Ag2BaSiSTe3 [Cm]
functional: GGA-PBEsol
polycrystalline transverse sound velocity: 1.306 km s⁻¹
Debye temperature derived from elastic moduli: 142.7 K

HgCd2SSe2 [P1]
functional: GGA-PBEsol
polycrystalline transverse sound velocity: 1.577 km s⁻¹
Debye temperature derived from elastic moduli: 176.1 K

Ca2FeCo3Si2P2 [C2]
functional: MACE-MPA-0 (machine-learned potential)
polycrystalline transverse sound velocity: 3.823 km s⁻¹
Debye temperature derived from elastic moduli: 512.7 K

Li3Sc3Ag3Al2Ga [Imm2]
functional: GGA-PBEsol
polycrystalline transverse sound velocity: 3.163 km s⁻¹
Debye temperature derived from elastic moduli: 411.6 K

B3N2P [Imm2]
functional: GFN1-xTB (tight binding)
polycrystalline transverse sound velocity: 8.417 km s⁻¹
Debye temperature derived from elastic moduli: 1392 K

BaSr2SnO [P4/mmm]
functional: SevenNet-0 (machine-learned potential)
polycrystalline transverse sound velocity: 2.022 km s⁻¹
Debye temperature derived from elastic moduli: 216.7 K

W2Co [Fmmm]
functional: GGA-PBEsol
polycrystalline transverse sound velocity: 2.405 km s⁻¹
Debye temperature derived from elastic moduli: 336.0 K

MgZn5CdSe7 [Cm]
functional: GGA-PBEsol
polycrystalline transverse sound velocity: 2.155 km s⁻¹
Debye temperature derived from elastic moduli: 250.5 K

Cd2RbBO3BrCl [R3]
functional: SevenNet-l3i5 (machine-learned potential)
polycrystalline transverse sound velocity: 1.609 km s⁻¹
Debye temperature derived from elastic moduli: 176.7 K

Ag3NbSe2Te2 [Cmm2]
functional: GGA-PBEsol
polycrystalline transverse sound velocity: 1.465 km s⁻¹
Debye temperature derived from elastic moduli: 157.4 K

Al2GaSbP2 [Cm]
functional: GGA-PBEsol
polycrystalline transverse sound velocity: 3.299 km s⁻¹
Debye temperature derived from elastic moduli: 385.0 K

Lu2LiO3H [Immm]
functional: r²SCAN
polycrystalline transverse sound velocity: 3.413 km s⁻¹
Debye temperature derived from elastic moduli: 526.5 K

Ni5Co [P-6m2]
functional: GGA-PBEsol
polycrystalline transverse sound velocity: 3.210 km s⁻¹
Debye temperature derived from elastic moduli: 489.9 K

AlGa2InSb4 [Pmm2]
functional: GGA-PBEsol
polycrystalline transverse sound velocity: 2.269 km s⁻¹
Debye temperature derived from elastic moduli: 241.6 K

Pb3Pt4Ti4Si [Pmm2]
functional: GGA-PBEsol
polycrystalline transverse sound velocity: 2.133 km s⁻¹
Debye temperature derived from elastic moduli: 265.1 K

SnSr2SiO6 [P2_1]
functional: GGA-PBEsol
polycrystalline transverse sound velocity: 2.730 km s⁻¹
Debye temperature derived from elastic moduli: 365.9 K

Ba2SeS2 [Cmc2_1]
functional: GGA-PBEsol
polycrystalline transverse sound velocity: 1.911 km s⁻¹
Debye temperature derived from elastic moduli: 207.3 K

Zn6TiSc2 [P6/mmm]
functional: GGA-PBEsol
polycrystalline transverse sound velocity: 3.261 km s⁻¹
Debye temperature derived from elastic moduli: 427.3 K

CsHTe3 [P2_1]
functional: GGA-PBEsol
polycrystalline transverse sound velocity: 0.848 km s⁻¹
Debye temperature derived from elastic moduli: 84.61 K

Ni9CoMn2 [P-3m1]
functional: GGA-PBEsol
polycrystalline transverse sound velocity: 3.444 km s⁻¹
Debye temperature derived from elastic moduli: 518.6 K

NaPtPS2O2 [Ima2]
functional: GGA-PBEsol
polycrystalline transverse sound velocity: 1.620 km s⁻¹
Debye temperature derived from elastic moduli: 192.2 K

barium oxide [P6_3/m]
functional: r²SCAN
polycrystalline transverse sound velocity: 1.316 km s⁻¹
Debye temperature derived from elastic moduli: 140.1 K
observed: BaO (rock salt, Fm-3m): transverse speed of sound = 2.473 km/s (280 K, adiabatic, Hill average of single-crystal constants, ultrasonic pulse), Debye temperature = 370 K (calorimetric, from very high temperature heat capacity)

ScY3C2 [R-3m]
functional: HSE12s
polycrystalline transverse sound velocity: 3.014 km s⁻¹
Debye temperature derived from elastic moduli: 357.9 K

ZnMoV2 [P4/nmm]
functional: GGA-PBEsol
polycrystalline transverse sound velocity: 2.646 km s⁻¹
Debye temperature derived from elastic moduli: 368.9 K

Hg5CdSe2Te4 [C2]
functional: Stillinger-Weber (force field)
polycrystalline transverse sound velocity: 1.465 km s⁻¹
Debye temperature derived from elastic moduli: 154.5 K

Ir4Fe [I4/m]
functional: GGA-PBEsol
remark: not the ground state
polycrystalline transverse sound velocity: 3.100 km s⁻¹
Debye temperature derived from elastic moduli: 430.1 K

K4SnPbSe2Te2 [Pm]
functional: PET-OMat-S+D3(BJ) (machine-learned potential)
polycrystalline transverse sound velocity: 1.145 km s⁻¹
Debye temperature derived from elastic moduli: 112.9 K

LaSc4 [I4/mmm]
functional: r²SCAN
polycrystalline transverse sound velocity: 1.936 km s⁻¹
Debye temperature derived from elastic moduli: 215.3 K

ordered Al0.4In0.6N [Imm2]
functional: r²SCAN
polycrystalline transverse sound velocity: 3.688 km s⁻¹
Debye temperature derived from elastic moduli: 517.1 K

RuCuAg2 [P4mm]
functional: HSE
polycrystalline transverse sound velocity: 1.943 km s⁻¹
Debye temperature derived from elastic moduli: 264.4 K

NiLaB2 [Amm2]
functional: HSE
polycrystalline transverse sound velocity: 2.980 km s⁻¹
Debye temperature derived from elastic moduli: 399.3 K

ordered CdAs0.75P1.25 [P2]
functional: PET-OMAD-S (machine-learned potential)
polycrystalline transverse sound velocity: 2.161 km s⁻¹
Debye temperature derived from elastic moduli: 252.8 K